Within DD-PBE0 on HSE06 geometries, C on O's site next to C on O's site in monoclinic HfO2 (space group P21/c) (charge -1, spin 1/2, on the O site with 4 Hf at a mean 2.20 Å and the O site with 3 Hf at a mean 2.08 Å, about C1 symmetry, nucleus: Hf with 5 O at 2.03 to 2.46 Å and 2 C at 2.12 to 2.17 Å, 2.17 Å from the atom with the most spin) (remark: hardly checked against measurements for such a metal; the orbital term is left out, and may be large; the isotropic part lacks core polarization) is found to have an isotropic ¹⁷⁷Hf hyperfine coupling a of -12.5 MHz and an axial ¹⁷⁷Hf hyperfine coupling b (A∥ = a + 2b) of -0.49 MHz.